formula; space group; system; theory; result
2H-PbI2; -; (0001) biaxial strain, ε = +3%; LDA; "energy relative to the unstrained structure 6.004 meV/atom; mean in-plane stress σ∥ (positive = tensile) 0.796 GPa"
Hf2CN; C2/m; uniaxial [100] strain of -3%, laterally clamped; PET-OMat-S (machine-learned potential); "energy relative to the unstrained structure 15.97 meV/atom; stress along the uniaxial loading direction (positive for tension) -14.47 GPa"
PtPdTe4; P21/c; -1.2% uniaxial strain along [001]; PET-OMAD-S (machine-learned potential); "energy relative to the unstrained structure 0.650 meV/atom; stress along the uniaxial loading direction (positive for tension) -0.747 GPa"
rutile TiO2; P42/mnm; ε_biax = +2.25% in the (001) plane, all other strains zero; MACE-MPA-0 (machine-learned potential); "energy relative to the unstrained structure 12.87 meV/atom; mean in-plane stress σ∥ (positive = tensile) 8.003 GPa"
Cs3ZnCl5; I4/mcm; +1.5% [100] uniaxial strain; SevenNet-l3i5 (machine-learned potential); "energy relative to the unstrained structure 0.267 meV/atom; stress along the uniaxial loading direction (positive for tension) 0.151 GPa"
AsSbSTe2; -; sheet, +0.8% in-plane biaxial strain; GGA-PBE; "energy relative to the unstrained structure 0.964 meV/atom; average in-plane stress (tensile positive) 0.690 N/m"
wurtzite MgTe; P63mc; (11-20) biaxial strain, ε = +1%; GGA-PBE; "energy relative to the unstrained structure 1.106 meV/atom; mean in-plane stress σ∥ (positive = tensile) 0.527 GPa"
Na4AgF3Br2; Immm; uniaxial [010] strain of +2%, laterally clamped; GGA-PBEsol; "energy relative to the unstrained structure 1.086 meV/atom; stress along the uniaxial loading direction (positive for tension) 0.915 GPa"